Simulation summary

Ba2GeAs2P2 (I212121, No. 24), temperature: 600, carriers: electrons, doping: 19 / r²SCAN / AMSET electron mobility along the second-best axis at 600 K: 5 cm² V⁻¹ s⁻¹ / ratio of POP to total scattering rate for electrons in the pristine crystal at T = 600 K: 96 % / Fröhlich scattering rate for electrons in the pristine material at 600 K: 251.7 per ps / electron drift mobility μ computed using AMSET at a carrier density of 10¹⁹ cm⁻³ and 600 K: 5 cm² V⁻¹ s⁻¹ / electron conductivity σn at 600 K (10¹⁹ electrons/cm³, AMSET): 9 S/cm / AMSET power factor at 600 K and optimal electron doping along the most favourable axis: 17.9 μW/(cm K²)
Ca2Pb (Pnma, No. 62), temperature: 600, carriers: electrons, doping: 19 / r²SCAN / AMSET electron mobility along the second-best axis at 600 K: 36 cm² V⁻¹ s⁻¹ / ratio of POP to total scattering rate for electrons in the pristine crystal at T = 600 K: 92 % / Fröhlich scattering rate for electrons in the pristine material at 600 K: 81.4 per ps / electron drift mobility μ computed using AMSET at a carrier density of 10¹⁹ cm⁻³ and 600 K: 41 cm² V⁻¹ s⁻¹ / electron conductivity σn at 600 K (10¹⁹ electrons/cm³, AMSET): 88 S/cm / CBM deformation potential E_def: 1.8 eV